Computed values

- non-crystalline SiO₂ with 4.1 surface OH groups per square nanometer, reaction O-[C10H23Si]* + HfCp(NMe2)3 → O-Hf(C5H5)(NMe2)2* + [C10H23Si]NMe2 (HfCp(NMe2)3 = (cyclopentadienyl)tris(dimethylamido)hafnium) at a full inhibitor layer of (dimethylamino)dimethyl(octyl)silane (bound by SiMe2(nOct)(NMe2) + H* → SiC10H23* + C2H7N; 2.8 per nm²), less one molecule per cell,, 1.45 nm² cell: r2SCAN+rVV10 (remark: one patch of a glass that a learned potential made; the reference layer relaxed to a lower form; the slab has a lower form) transition-state Bader charge of the reacting O atom -1.65 e, transition-state Bader charge of the reacting Si atom 2.99 e, transition-state Bader charge of the reacting Hf atom 2.40 e, transition-state Bader charge of the reacting N atom -1.38 e